Calculations on 44.3SnO₂–19.8In₂O₃–35.9ZrO₂ glass (mol%) with r2SCAN+rVV10 (remark: a learned potential made the glass) yield a mass density (ρ) of 6.367 g/cm3, a Young's modulus (Y) of 123 GPa, an avg. CN of cations of 5.98, a mean bond length of 2.116 angstrom and a formation energy per atom (E_form) of -2.36 eV per atom.